Calculated properties

MS-B86bl run on Al5Cu3NiPt (P4mm) finished: DOS within ~0.2 eV of EF = 0.222 states/eV per atom
hybrid DFT (HSE06) run on WN (Pnma) finished: DOS within ~0.2 eV of EF = 0.277 states/eV per atom, Voigt–Reuss–Hill shear modulus = 248.9 GPa, isotropic Young's modulus in the Voigt–Reuss–Hill (VRH) scheme = 616.6 GPa, VRH Poisson's ratio = 0.239, longitudinal sound speed in the polycrystalline material = 6.648 km/s, speed of sound (shear waves, polycrystal) = 3.894 km/s [experiment: WN (phase not stated): Young's modulus 390 GPa (single crystal)]
rSCAN run on ordered PtGe0.5Si0.5 (P4/nmm), on the lattice of Ni2GeSi finished: DOS within ~0.2 eV of EF = 0.097 states/eV per atom
TM run on ScGe2 (Cmcm), -2.4% biaxial strain in the (001) plane, other dimensions held finished: DOS within ~0.2 eV of EF = 0.363 states/eV per atom